DFT results

In experiments on SiC (3C, F-43m), the Debye temperature is 1200 K. In experiments on SiC (phase not stated), the longitudinal speed of sound is 12.5 km/s (macroscopically isotropic) and the transverse speed of sound is 7.6 km/s (macroscopically isotropic). PBE gives rock-salt SiC an aggregate compressional wave velocity V_P of 11.29 km s⁻¹, a transverse wave speed c_T in a polycrystalline solid of 7.027 km s⁻¹ and a Θ_D (elastic) of 1137 K.
SevenNet-0 (machine-learned potential) predicts that rh-In2O3 (under biaxial strain of -1% in the (10-10) plane) has an E_strain of 1.683 meV atom⁻¹ and an avg. in-plane stress (+ = tension) of -2.033 GPa.
PBE predicts that a 2D sheet of W3S5Te has an orientationally averaged effective hole mass (harmonic average) of 0.471 m_0.
Tersoff (force field) predicts that GeSi3 (space group Pmn21) (+1.5% biaxial strain in the (001) plane, other dimensions held) has an E_strain of 5.819 meV atom⁻¹ and an avg. in-plane stress (+ = tension) of 2.928 GPa.
MACE-MPA-0 (machine-learned potential) gives YAgTe2 (space group P-421m) (-1% uniaxial strain along [110]) a volume per atom of 29.8 Å³/atom.
Experimentally, HfCo3 (C15, Fd-3m) has a saturation moment per atom of 0.09 μB. r²SCAN+rVV10 gives HfCo3 (space group R-3m) a net magnetization of 0.72 Bohr magnetons per atom.
PBEsol gives BaCd2P2 (space group P-3m1) (under biaxial strain of +1.6% in the (0001) plane) an orientationally averaged effective hole mass (harmonic average) of 0.126 m_0.
PBEsol gives LaAlInN3 (space group P3m1) a mass density of 6.985 g/cm³, an average nearest-neighbor distance of 2.273 Å, a unit-cell edge length a of 3.323 Å, a c of 8.021 Å and an average of the 6 shortest interatomic distances from the La site of 2.481 Å.
GLLB-SC predicts that ordered Ge0.5Si2.5N4 (space group I-4) has a calculated band gap of 5.56 eV.
r2SCAN predicts that TaMoN2 (space group Imm2) has a volume per atom of 10.5 Å³/atom.
r2SCAN gives YSc3Al2N6 (space group C2) (+2% (001) biaxial strain, out-of-plane dimension fixed) a conduction-band effective mass of 0.36 m_0.
PBEsol gives a 2D sheet of Bi3SbTe6 (ε_biax = +2% in plane) an E_strain of 5.519 meV atom⁻¹ and an average in-plane stress (tensile positive) of 1.332 N/m.
SevenNet-0 (machine-learned potential) predicts that ordered NbAs0.75P0.25 (space group P1) (P1 ordering, 44% unlike pairs) has a total-energy difference E − E(ordered Cm) of 2.484 meV atom⁻¹.
r2SCAN gives Ga4NP2Sb (space group P-4m2) a formation enthalpy of -0.23 eV/atom.
PBEsol gives ordered In0.5Al0.5N (space group P3m1) (+0.75% strain applied along the [1-100] axis) (remark: without LO-TO splitting) a highest phonon wavenumber at q = 0 (without LO–TO splitting) of 704 cm^-1.
PBEsol gives Sn3GeO8 (space group Pmmm) a mass density of 6.673 g/cm³ and an average nearest-neighbor distance of 1.997 Å.
PBEsol predicts that tetragonal perovskite SrHfO3 (under biaxial strain of -0.75% in the (001) plane) has an E_strain of 1.492 meV atom⁻¹ and an avg. in-plane stress (+ = tension) of -2.377 GPa.
TPSS predicts that ZrSiO4 (space group P21) has a calculated lowest direct bandgap of 2.539 eV.
PBE predicts that InGaAlP3 (space group P3m1) has a volume per atom of 22.7 Å³/atom.
PBE predicts that YAgF4 (space group R-3m) has a formation enthalpy of -3.04 eV/atom.
rev-vdW-DF2 predicts that YSc2N3 (space group Immm) has a volume per atom of 12.5 Å³/atom.
SCAN predicts that Rb2CdHfSe4 (space group P-6m2) has a density of states within about 0.2 eV of the Fermi energy of 0.507 states/eV per atom.
PET-MAD-S 1.6 (machine-learned potential) gives Zr2CN (space group P4/mmm) (under biaxial strain of +1.5% in the (100) plane) a volume per atom of 12.9 Å³/atom.
PBEsol gives Cd2AsCl (space group P3m1) (-1% strain applied along the [0001] axis) a unit-cell edge length a of 4.441 Å, a c of 6.689 Å, a mass density of 4.872 g/cm³, an average nearest-neighbor distance of 2.603 Å, a minimum first-shell distance around Cd of 2.537 Å and a distance from Cd to its farthest first-shell neighbor of 2.768 Å.